Within PET-OMat-S (machine-learned potential), tetragonal TiNi4As2 (P42/mnm) is found to have an elastic stiffness coefficient c44 of 64.83 GPa, a highest phonon frequency at q = 0 for the cell used in the calculation of 315.8 cm⁻¹, a Poisson's ratio from the Hill-averaged bulk and shear moduli of 0.356, a polycrystalline longitudinal elastic wave velocity vl of 5.469 km/s, a polycrystalline transverse sound velocity of 2.584 km/s and a Debye temperature from elastic wave velocities of 368.9 K.